Computed values

crystal	symmetry	case	method	result
Mn₃Ti₃C	Fd-3m, no. 227	without spin polarization	DFT-r2SCAN	enthalpy of formation -0.23 eV/atom
Rh₂Ga₂MnCu₃O₉	P-6m2, no. 187	-	r2SCAN+U	compression modulus 181 GPa
Ge₂SiS₆	I2₁2₁2₁, no. 24	-	r2SCAN+rVV10	enthalpy of formation -0.52 eV/atom
Ni₃CoCr₄V₈	Cmmm, no. 65	-	DFT-r2SCAN	theoretical density 7.16 g/cm³; energy relative to competing phases 55 meV atom⁻¹; cohesion energy 4.45 eV/atom; Fermi-level density of states 0.78 per eV per atom
Ti₄HfMnN₅	P4/nmm, no. 129	-	DFT-r2SCAN	mean atomic volume 10.3 Å³/atom
MnCu₂GeO₄	Pmn2₁, no. 31	start: HSE06	spin-polarised G0W0@HSE06 (with r2SCAN+U's spin-orbit coupling added)	HSE06+G0W0 band gap with spin-orbit coupling 1.44 eV; exchange splitting of the conduction band minimum from G0W0 on top of HSE06 including spin-orbit coupling 0.00 eV; separation between the CBM and the lowest empty d state in spin-orbit-corrected one-shot GW starting from HSE06 3.52 eV
HfMnLaO₅	Pna2₁, no. 33	-	r2SCAN+U	theoretical density 7.11 g/cm³; energy relative to competing phases 59 meV atom⁻¹
AlZn₃Sb₃	C2, no. 5	without spin polarization	r2SCAN+rVV10	enthalpy of formation -0.07 eV/atom
Al₂AgCr	P4/mmm, no. 123	-	DFT-r2SCAN	theoretical density 5.13 g/cm³; energy relative to competing phases 288 meV atom⁻¹; cohesion energy 3.26 eV/atom; Fermi-level density of states 0.44 per eV per atom
Mo₂SiO₅	C2/m, no. 12	without spin polarization	DFT-r2SCAN	theoretical density 5.27 g/cm³; cohesion energy 5.99 eV/atom
SbSiTe₄	P-1, no. 2	without spin polarization	r2SCAN+rVV10	theoretical density 5.41 g/cm³; cohesion energy 3.03 eV/atom
PdTe	P4₂/mmc, no. 131	-	DFT-r2SCAN	magnetic moment per atom 0.00 μB/atom
MoTaSe₄	Pmmn, no. 59	-	r2SCAN+rVV10	enthalpy of formation -0.84 eV/atom
Ru₂SO₆	P-1, no. 2	-	r2SCAN+rVV10	enthalpy of formation -1.16 eV/atom
MnAg₂Se₃S	P2₁/m, no. 11	-	r2SCAN+rVV10	mean atomic volume 20.4 Å³/atom
SmBiMn2Si2O10	C2	-	DFT-r2SCAN	mean atomic volume 11.8 Å³/atom